First-principles data

crystal	symmetry	method	plasma frequency ωp [eV]	vF,rms [×10⁵ m/s]	ρλ [×10⁻¹⁶ Ω m²]	plasma frequency along the direction where it is lowest [eV]	maximum plasma energy ħω_p [eV]	resistivity × MFP along the best axis [×10⁻¹⁶ Ω m²]
ScCu2Au	Pmmn	r²SCAN	4.56	5.33	13.6	3.96	4.88	11.5
CaIrPdSi2	I-4m2	r²SCAN	4.36	4.71	13.4	4.12	4.47	12.0
ZrGe2	No. 70	r²SCAN	5.46	7.87	13.8	5.25	5.72	11.8
Al4Ir2Fe	No. 166	r²SCAN	4.62	5.81	15.4	2.27	5.42	11.3
Sc5InSi2	I4/mcm	r²SCAN	2.00	2.23	29.8	1.57	2.18	25.7
FeNi6Pd	P4/mmm	r²SCAN	6.01	4.43	8.12	5.74	6.14	7.60
AuTi2ZrN	No. 123	r²SCAN	2.83	3.24	22.5	2.35	3.04	19.2
Al3CuHf3Ge2	No. 189	r²SCAN	1.64	3.63	69.8	1.62	1.66	67.5
Al10Pd2La	No. 69	r²SCAN	5.05	6.74	14.1	4.09	5.66	11.6
Ir4Sn3Si	Pm	r²SCAN	5.16	7.09	13.9	3.62	6.03	10.4
La2Pd3ZnSb4	P-4m2	r²SCAN	3.06	5.51	33.0	1.46	3.60	24.9
Ir12Y2P7	No. 147	r²SCAN	2.32	2.61	26.7	1.98	2.87	17.3